First-principles data

| Compound | System | Functional | Remark | Segregation energy at the preferred site with respect to the substitutional position in bulk Ir (negative = exothermic) [eV] |
|---|---|---|---|---|
| Cu in the symmetric tilt Σ3(112)/[1-10] GB of fcc Ir | 1 solute atom per 0.72 nm² | RPBE | the same calculation in r2SCAN missed its lab check | -0.19 |